Calculated properties

[DD-r2SCANH with spin-orbit coupling] AgC2N3 (silver dicyanamide) (P3_121): excess of the least direct gap over the band gap by DD-r2SCANH = 0.13 eV
[DD-r2SCANH with spin-orbit coupling] MgCdSe2 (P-4m2): excess of the least direct gap over the band gap by DD-r2SCANH = 0.00 eV
[DD-r2SCANH with spin-orbit coupling] ordered In1.5Al0.5O3 (R-3): excess of the least direct gap over the band gap by DD-r2SCANH = 0.14 eV
[DD-r2SCANH with spin-orbit coupling] 1T-hafnium diselenide (P-3m1): excess of the least direct gap over the band gap by DD-r2SCANH = 0.92 eV
[DD-r2SCANH with spin-orbit coupling] thiogallate-type cadmium thioaluminate: excess of the least direct gap over the band gap by DD-r2SCANH = 0.05 eV
[DD-r2SCANH with spin-orbit coupling] Cu2CdGeSeS3 (Cm): excess of the least direct gap over the band gap by DD-r2SCANH = 0.00 eV
[DD-r2SCANH with spin-orbit coupling] AgCuGa2Se4 (silver copper gallium selenide) (I-4): excess of the least direct gap over the band gap by DD-r2SCANH = 0.00 eV
[DD-r2SCANH with spin-orbit coupling] AgCu2PS4 (Pmn2_1): excess of the least direct gap over the band gap by DD-r2SCANH = 0.15 eV
[DD-r2SCANH with spin-orbit coupling] Ba(SCN)Cl (P21/m): excess of the least direct gap over the band gap by DD-r2SCANH = 0.12 eV
[DD-r2SCANH] β-silicon carbide: excess of the least direct gap over the band gap by DD-r2SCANH = 3.50 eV
[DD-r2SCANH with spin-orbit coupling] InGaBr3 (indium gallium bromide) (P2_1/c): excess of the least direct gap over the band gap by DD-r2SCANH = 0.11 eV
[DD-r2SCANH with spin-orbit coupling] GaAl2Sb3 (gallium aluminum antimonide) (Cc): excess of the least direct gap over the band gap by DD-r2SCANH = 0.02 eV